Computed values

MACE-MPA-0 (machine-learned potential) run on AgAuIn8 (C222, orthorhombic) finished: polycrystalline shear modulus in the Voigt-Reuss-Hill approximation = 4.79 GPa, Young's modulus (Voigt–Reuss–Hill average) = 13.83 GPa, Voigt-Reuss-Hill Poisson ratio ν_VRH = 0.442, longitudinal wave speed cL in a polycrystal = 2.425 km s⁻¹, polycrystalline transverse sound velocity = 0.780 km s⁻¹, ΘD (elastic) = 89.47 K
PET-OMat-S (machine-learned potential) run on Hf3MoN4 (Imm2, orthorhombic) finished: atomic volume = 11 Å³/atom
GGA-PBE run on ordered Al0.5Ga0.5 (P4/mmm, tetragonal), at 6 GPa finished: dilatation ΔV/V = -7.515 %
mBJ run on Bi2LiNaO6 (R3, rhombohedral) (remark: doubtful) finished: hole effective mass (harmonic mean over directions) = 3.089 m_0
PET-OMAD-S (machine-learned potential) run on ordered Sb2Se1.5Te1.5 (C2/m, monoclinic) (remark: doubtful: it includes the strain energy of another functional's geometry) finished: heat of formation = -0.2 eV/atom
r2SCAN+rVV10 run on 1T-HfSe2 (P-3m1, trigonal) (remark: without LO-TO splitting) finished: highest optical phonon frequency at Γ = 222 cm-1
GGA-PBEsol run on Ge2STe (Cm), -1.2% uniaxial strain along [100] finished: effective mass of electrons = 0.14 m_0
SevenNet-l3i5 (machine-learned potential) run on Cu (Fm-3m) finished: total energy with respect to the P63/mmc structure = 0.23 meV/atom
MACE-MPA-0 (machine-learned potential) run on O6Pb2SnTi (Pmm2, orthorhombic), +1% uniaxial strain along [100], other dimensions held finished: energy difference ΔE with respect to the unstrained lattice = 0.887 meV/atom, applied uniaxial stress (σ > 0 for tension) = 2.035 GPa
GGA-PBEsol run on LaO6Pb2Ta (C2/m, monoclinic), +2.4% biaxial strain in the (001) plane finished: effective mass of electrons = 0.35 m_0
DFT-LDA run on GeSiO4 (C2), -1% uniaxial strain along [001] (remark: doubtful) finished: hole effective mass (harmonic mean over directions) = 4.237 m_0
SevenNet-0 (machine-learned potential) run on O7Os2Sc2 (Fd-3m, cubic) (remark: without LO-TO splitting) finished: highest optical phonon frequency at Γ = 680 cm-1
rev-vdW-DF2 run on NbSe4W (P-6m2, hexagonal) finished: density of states within about 0.2 eV of the Fermi energy = 0.470 states/eV per atom
PBE+D3(BJ) run on Cd2SeTe (R3m) finished: atomic volume = 32 Å³/atom
PET-OMAD-S (machine-learned potential) run on GaHfZr (Ima2, orthorhombic) finished: polycrystalline shear modulus in the Voigt-Reuss-Hill approximation = 53.14 GPa, Young's modulus (Voigt–Reuss–Hill average) = 136.6 GPa
revPBE run on InAlO3 (Cc), +1.5% uniaxial strain along [010] finished: calculated minimum direct band gap = 2.387 eV